formula, space group, system, functional, result
Fe3Ir, P4/mmm, +1.2% biaxial strain in the (001) plane, TM, average volume per atom 13 Å³/atom
C6Cl4O6Ru2, C2/m, at 2 GPa, DFT-HSE06, calculated energy gap 4.0 eV